Calculated properties

Ti$_{4}$MoC$_{4}$N (space group R$\bar{3}$m, rhombohedral), neutral titanium antisite on the molybdenum site, simulation box of 40 atoms by r2SCAN => near-Fermi-level density of states (DOS, window half-width ≈ 0.4 eV) 0.304 states/eV per atom
1T-hafnium ditelluride by r²SCAN+rVV10 (remark: doubtful) => near-Fermi-level density of states (DOS, window half-width ≈ 0.4 eV) 0.181 states/eV per atom
Fe$_{3}$Co$_{4}$Al (space group P4/mmm, tetragonal), tin incorporated on the aluminum sublattice, substitution level 1/4 by PBEsol => near-Fermi-level density of states (DOS, window half-width ≈ 0.4 eV) 0.750 states/eV per atom, spin polarization around the Fermi energy -50.35 %, total spin moment m$_{s}$ of the cell 56.49 μB, maximum atom-resolved spin moment 2.803 μB
Pd14ZnAs (space group Amm2), neutral Pd vacancy (site 5 of 7), 32-atom cell by mTASK => near-Fermi-level density of states (DOS, window half-width ≈ 0.4 eV) 0.955 states/eV per atom
Ti2Ni4CdGa (space group P4/mmm), Zn substituting for Ga, 1 in 4 by r2SCAN => near-Fermi-level density of states (DOS, window half-width ≈ 0.4 eV) 0.897 states/eV per atom
Hf$_{3}$S$_{5}$Te (space group P3m1, trigonal) by rVV10 (remark: doubtful) => near-Fermi-level density of states (DOS, window half-width ≈ 0.4 eV) 0.211 states/eV per atom
GdNi$_{2}$O$_{4}$ (space group I4$_{1}$/a, tetragonal), neutral nickel antisite on the gadolinium site, simulation box of 28 atoms by PBEsol => near-Fermi-level density of states (DOS, window half-width ≈ 0.4 eV) 0.684 states/eV per atom, spin polarization around the Fermi energy -29.78 %, total spin moment m$_{s}$ of the cell 26.16 μB, maximum atom-resolved spin moment 6.880 μB
Ni$_{3}$In (space group Pm$\bar{3}$m, cubic), manganese incorporated on the nickel sublattice, doped with 8.33% manganese by HSE06 (remark: doubtful: this method may have relaxed the cell to another structure than the given one) => near-Fermi-level density of states (DOS, window half-width ≈ 0.4 eV) 0.316 states/eV per atom, spin polarization around the Fermi energy -12.41 %, total spin moment m$_{s}$ of the cell 9.655 μB, maximum atom-resolved spin moment 4.132 μB